First-principles data

At the DFT-r2SCAN level, PbCl2-type calcium difluoride (-1% uniaxial strain parallel to [010]) shows a harmonic mean of the directional hole effective masses of 2.265 m_e, a strain energy of 0.564 meV per atom and a σ (uniaxial, tension positive) of -1.074 GPa. At the DFT-PBEsol level, TiNiAl2 (Pmc2_1) (keeping the TiPtAl2 lattice) shows a mean NN distance of 2.688 Å and a mean distance d_avg of the 12 nearest atoms from the Ni site of 2.765 Å. According to PET-OMat-S (machine-learned potential), Ti2NbRu4Al (R-3m) (+1.6% (11-20) biaxial strain) has an atomic volume of 15 Å³/atom. At the DFT-PBE level, LuAlO3 (R3m) (-3% biaxial strain in the (0001) plane) shows an atomic volume of 11 Å³/atom.